Compound & Symmetry & Theory & Remark & Calculated energy gap [eV] \\
\hline
SmMg3Rh2Ag2 & P4/mmm & DFT (r2SCAN) & 4f levels left out & 0.00 \\